Simulation summary

| Formula | Space group | Functional | Result |
|---|---|---|---|
| IrZn2Ge | P63/mmc | MACE-MPA-0 (machine-learned potential) | E_form -0.21 eV atom⁻¹ |
| InGa2Al2B3P8 | P2 | DFT (r2SCAN) | theoretical density 3.517 g/cm^3; avg. NN distance r_NN 2.147 angstrom; lattice parameter a 5.116 angstrom; lattice parameter b 10.61 angstrom; unit cell dimension c 5.119 angstrom; conventional unit-cell parameter β 90.02 degrees |